First-principles data

- ordered Sc$_{2}$Te$_{0.25}$S$_{0.75}$ in I4mm: PET-MAD-S 1.6 (machine-learned potential) (remark: doubtful: the cell and its end members may not have kept one structure) mixing enthalpy with respect to P4/nmm Sc$_{2}$S and P4/nmm Sc$_{2}$Te 68.80 meV/atom